We ran DFT-r2SCAN on ordered CaTe0.25S0.75 [No. 221] and found that its largest principal value of the r2SCAN BTE lattice thermal conductivity tensor at room temperature is 5.61 W m⁻¹ K⁻¹.
We ran DFT-r2SCAN on HgCdSeS [I212121] (temperature: 300) and found that its largest principal value of the r2SCAN BTE lattice thermal conductivity tensor at room temperature is 0.91 W m⁻¹ K⁻¹, its isotropic average of the lattice thermal conductivity tensor at room temperature without isotopic disorder (phonon Boltzmann equation, r2SCAN meta-GGA) is 0.79 W m⁻¹ K⁻¹, its four-phonon (4ph) share of scattering among the phonons responsible for heat transport at room temperature from the Peierls–Boltzmann equation in r2SCAN is 40.8 %, its mean free path above which phonons carry half of the heat at room temperature (Boltzmann transport, r²SCAN) is 6.4 nm, its a-axis lattice thermal conductivity at room temperature (r2SCAN, phonon BTE) is 0.90 W m⁻¹ K⁻¹ and its κ_lat,b (300 K, BTE, r2SCAN) is 0.91 W m⁻¹ K⁻¹.